DFT results

PBEsol gives CsK3Te2Cl8I4 (P-4m2) (remark: doubtful: the cell and its end members may not have kept one structure) a ΔH_mix relative to Cs2TeCl4I2 (I4/mmm) and K2TeCl4I2 (I4/mmm) of 2.562 meV/atom.